GGA-PBEsol gives a (0001)-oriented film of NbSi$_{2}$ (thickness ≈ 9 Å, Cr substituted for the outermost Nb) an electronic density of states near the Fermi level (within about 0.2 eV) of 0.672 states/eV per atom, a spin polarization ratio near the Fermi energy of -27.20 % and a highest spin moment of any atom of 2.147 μ_B.
PBE+D3(BJ) predicts that a free-standing 2D crystal of MoReSe$_{4}$ [No. 8] (2-layer) has a mean nearest-neighbour (NN) spacing of 2.512 Å, a vertical distance between the top and bottom atoms of 9.984 Å and an average interlayer spacing of 6.408 Å.
r²SCAN predicts that a Si$_{\mathrm{P}}$ center (next to 3 Ga and 1 In) in In$_{2}$Ga$_{2}$P$_{3}$As [No. 160] (sublattice concentration 1/12) has an a-axis lattice constant of 4.037 Å, a unit-cell edge length c of 40.19 Å, a mean distance between the dopant and its 4 nearest neighbours of 2.444 Å and a volume change per atom of 0.274 %.
GGA-PBEsol predicts that the (100) surface of InGaP2 [Pmn21] (8.0 Å film) has an electron affinity χ of 4.04 eV.
GFN1-xTB (tight binding) predicts that Si3C [Pmn21] has an electronic density of states near the Fermi level (within about 0.4 eV) of 0.156 states/eV per atom.
PET-MAD-S 1.6 (machine-learned potential) gives Sn2Sb2Te5 [Cm] an enthalpy of formation of -0.18 eV/atom.
MACE-MPA-0 (machine-learned potential) predicts that a V$_{\mathrm{Sn}}^{0}$ center in Mg$_{2}$SnGeO$_{6}$ [No. 146] (40-atom supercell, referenced to the pure elements) has a defect formation enthalpy ΔH$_{f}$ of 10.16 eV.
r²SCAN gives Ga$_{2}$AlSb$_{3}$(100) surface [No. 44] (thickness t = 8.7 Å) a mean nearest-neighbour (NN) spacing of 2.649 Å, a height difference between the highest and lowest nuclei in the film of 7.144 Å and a shortest nearest-neighbor distance of 2.631 Å.
GGA-PBE gives GeSn$_{3}$Si$_{2}$N$_{8}$ [No. 6] a volume of 14.3 A^3/atom.
WC gives the (11-20) surface of HgMg3S2Te2 [P3m1] (6.5 Å film) an electron affinity χ of 3.49 eV.
GGA-PBE predicts that LaCo$_{2}$Ge(11-20) surface [No. 166] (thickness t = 4.0 Å) (remark: doubtful: it includes the strain energy of another functional's geometry) has a surface energy per unit area of 1.35 J/m².
SCAN predicts that a Sn$_{\mathrm{Si}}$ center in CoSi$_{2}$ [No. 139] ((001)-oriented, in-plane biaxial strain of -1.2%, 1 of 16 sites doped) has an electronic density of states near the Fermi level (within about 0.4 eV) of 0.342 states/eV per atom.
LDA predicts that a Nb$_{\mathrm{V}}$ center in HfVS$_{4}$ [No. 164] (sublattice concentration 1/4) (remark: doubtful: it includes the strain energy of another functional's geometry) has a substitutional energy of -0.80 eV.
GGA-PBE predicts that a (111)-oriented film of Al$_{3}$Ag (ca. 9 Å thick) has a work function of 4.05 eV.
PBE+D3(BJ) gives I substituting for S (next to 3 Mo) in W3MoS2Se6 [P3m1] (1 in 6) (remark: doubtful) a net μ$_{spin}$ per cell of 0.471 μ_B and a highest spin moment of any atom of 0.098 μ_B.
PBEsol+D3 gives Mg$_{3}$P$_{2}$(11-20) surface [No. 164] (thickness t = 12.4 Å) an electron affinity χ of 3.19 eV.